First-principles data

| Compound | Symmetry | Method | Result |
|---|---|---|---|
| Li3Sr3Ni4N4 | Immm | r²SCAN | N_4d(E_F) of Sr in states/(eV·Sr atom) 0.30; N_3d(E_F) of Ni in states/(eV·Ni atom) 0.74; N_2p(E_F) of N in states/(eV·N atom) 0.36 |
| Sc5Bi2 | Cmcm | r²SCAN | net magnetic moment μ 0.1 μ_B/atom |
| Rb2RuCl5F | I4mm | r2SCAN+rVV10 | maximum spin moment within an atomic sphere 1.11 Bohr magnetons |
| Nb2Ni2In | P4/mbm | r²SCAN | optical dielectric constant (real part, 633 nm) 6.0; imaginary part of the dielectric function at 633 nm 29 |
| Ca6Al2N | I4/mmm | r²SCAN | Im ε_inter at ħω = 0.5 eV 8.6; Im ε_inter at ħω = 0.75 eV 3.2; Im ε_inter at ħω = 1 eV 2.1; Im ε_inter at ħω = 1.25 eV 4.4; Im ε_inter at ħω = 1.5 eV 9.3; Im ε_inter at ħω = 2 eV 17 |
| Cs4AgSb2Cl12 | R-3m | r2SCAN+rVV10 | net magnetic moment μ 0.0 μ_B/atom |
| MgCoSn | Pnma | r²SCAN | Co 3d orbital occupancy per atom 8.1; centre of gravity of the occupied Co 3d states with respect to the Fermi energy -1.74 eV; Sn 5s orbital occupancy per atom 1.6; centre of gravity of the occupied Sn 5s states with respect to the Fermi energy -7.82 eV; Sn 5p orbital occupancy per atom 3.5; centre of gravity of the occupied Sn 5p states with respect to the Fermi energy -2.99 eV |
| Mg5Pt | P-62m | r²SCAN | Pt 5d orbital occupancy per atom 9.5; centre of gravity of the occupied Pt 5d states with respect to the Fermi energy -3.16 eV |
| YMgIn | P63/mmc | r²SCAN | N_4d(E_F) of Y in states/(eV·Y atom) 1.10; N_5s(E_F) of In in states/(eV·In atom) 0.007; N_5p(E_F) of In in states/(eV·In atom) 0.40 |
| YNiRhSi2 | I-4m2 | r²SCAN | ΔE_f -1.0 eV per atom |
| Cu3AsSe2S2 | C2 | r²SCAN | C46 -0.2 GPa |
| Sc2AlSn2 | Immm | r²SCAN | nearest-neighbour Al–Sn distance 2.76 Å; nearest-neighbour Sc–Sn distance 3.01 Å |
| Ag2CuPuCl8 | P-1 | r2SCAN+rVV10 | ΔE_f -1.3 eV per atom |
| BaSr4Ir | C2/c | r²SCAN | net magnetic moment μ 0.1 μ_B/atom |
| Ag3FeCl2F6 | C2/m | HSE06 | calculated E_g^dir 0.69 eV |
| Y2RuGaC | P4/mmm | r²SCAN | shear modulus 59.5 GPa; elastic modulus (E) 153 GPa; Poisson ratio (ν) 0.28; volumetric mass density 6.32 g/cc; bulk modulus (K) 111 GPa; Ranganathan–Ostoja-Starzewski anisotropy index 1.5 |